First-principles data

HSE06-D3(BJ)//r2SCAN+rVV10 gives the etch step (*N)2Si(OH)2 + H2O(g) → (*N)Si(OH)3 + *NH (H2O breaking the Si-N back bond; once the site has reacted with 1 H2O) on Si₃N₄ (amorphous, surface NH₂: 4.3 nm⁻², surface NH: 4.3 nm⁻²) (at the Si that starts bonded to O at 1.65, O at 1.66, N at 1.74 and N at 1.74 Å, whose 1.74 Å bond breaks, 1.16 nm² cell) (remark: not checked against measurements; its edge-sharing tetrahedra may be unusually reactive; one patch of a glass that a learned potential made; one site of one small amorphous model; the surface is metastable, as it has a lower form) a product energy minus the sum of the isolated reactant energies of -0.48 eV.
DFT (r2SCAN) gives an In atom (bonded to 6 O; 3.28 Å from the defect) at an O vacancy holding two H (charge +2; as one H on metal and a hydroxyl; the missing O was bonded to 2 In and 2 Ga; nearest metals Ga at 1.7 Å, In at 2.3 Å, In at 2.4 Å, Ga at 2.6 Å and In at 3.5 Å) in In-Ga-Zn oxide (amorphous, 3:2:1 metal atomic ratio) (remark: such values missed their lab check, which had only other elements; a learned potential made the glass) a C_Q(¹¹⁵In) of 216 MHz and a ηQ of 0.19.
r2SCAN+rVV10 predicts that rock-salt AlN co-doped with 16.7 at.% Ga and 16.7 at.% Y (cation basis) (stress-free, one quasi-random Al32Ga8Y8N48 cell) has a mean qB(Al) of 2.52 e, a mean qB(Y) of 1.99 e, a mean qB(Ga) of 1.69 e and a mean qB(N) of -2.29 e.
PBEsol on r2SCAN geometries gives Be at an Mo site in a-MoN (mean over sites) (remark: not checked against measurements; a learned potential made the glass) a substitution energy relative to bulk Be and bulk Mo of 0.38 eV.